Calculated properties

MoTaNb2C2 (space group P3m1) by PBEsol → bulk resistivity at room temperature 22.4 μΩ-cm